Calculated properties

otherwise H-covered Si(001)-2×1 with rebonded SB steps, reaction SnH4(g) → SnH3* + H* (dissociative adsorption) at the two atoms of the upper terrace's last dimer (bare Si and bare Si), 4.73 nm² cell / r2SCAN+rVV10 / formed Sn-Si bond length in the final state (FS): 2.57 Å / formed H-Si bond length in the final state (FS): 1.50 Å